First-principles data

With MACE-MPA-0 (machine-learned potential), we obtain for 4H-CSi (P63mc, no. 186) (+1% biaxial strain in the (11-20) plane) an energy relative to the unstrained cell of 3.375 meV/atom and a mean in-plane stress, positive in tension of 5.049 GPa.

Calculations on BaCaO6Ti2 (Imm2, no. 44) (+1% biaxial strain in the (001) plane) with MACE-MPA-0+D3(BJ) (machine-learned potential) yield an energy relative to the unstrained cell of 2.687 meV/atom and a mean in-plane stress, positive in tension of 3.454 GPa.

Calculations on AlCuPt2 (P4/mmm, no. 123) (+1% biaxial strain in the (100) plane) with EAM (force field) yield an energy relative to the unstrained cell of 1.630 meV/atom and a mean in-plane stress, positive in tension of 1.837 GPa.

Calculations on AlGaO3 (Pmn21, no. 31) (-0.5% biaxial strain in the (001) plane) with MACE-MPA-0 (machine-learned potential) yield an energy relative to the unstrained cell of 0.336 meV/atom and a mean in-plane stress, positive in tension of -0.719 GPa.

Calculations on FeSTe (Pmn21, no. 31) (+2.25% shear strain between [001] and [100]) with DFT (PBEsol) yield an energy relative to the unstrained cell of 1.867 meV/atom and a shear stress of 1.601 GPa.

With GFN1-xTB (tight binding), we obtain for Ge2SiSn (Cm, no. 8) (-1% uniaxial strain along [100]) an energy relative to the unstrained cell of 0.708 meV/atom and a uniaxial stress, positive in tension of -0.896 GPa.

Calculations on rock salt FeO (+3.38% shear strain between [110] and [001]) with PET-OMat-S (machine-learned potential) yield an energy relative to the unstrained cell of 1.750 meV/atom and a shear stress of 1.601 GPa.

With GFN1-xTB (tight binding), we obtain for wurtzite CuI (+2% uniaxial strain along [0001]) an energy relative to the unstrained cell of 2.495 meV/atom and a uniaxial stress, positive in tension of 1.356 GPa.

Calculations on As6Ca5Ga2 (Pbam, no. 55) (-2.4% biaxial strain in the (100) plane) with PET-OMAD-S (machine-learned potential) yield an energy relative to the unstrained cell of 10.61 meV/atom and a mean in-plane stress, positive in tension of -3.140 GPa.

With CHGNet 0.3.0 (machine-learned potential), we obtain for half-Heusler MnNiSb (F-43m, no. 216) (+2.4% uniaxial strain along [001]) an energy relative to the unstrained cell of 2.085 meV/atom and a uniaxial stress, positive in tension of 1.435 GPa.

With DFT (PBEsol), we obtain for Al2AsP (R3m, no. 160) (+1% biaxial strain in the (11-20) plane) an energy relative to the unstrained cell of 2.098 meV/atom and a mean in-plane stress, positive in tension of 1.586 GPa.

Calculations on BiSb3Te6 (R3m, no. 160) (-4.5% biaxial strain in the (0001) plane, other dimensions held) with DFT-LDA yield an energy relative to the unstrained cell of 47.26 meV/atom and a mean in-plane stress, positive in tension of -5.588 GPa.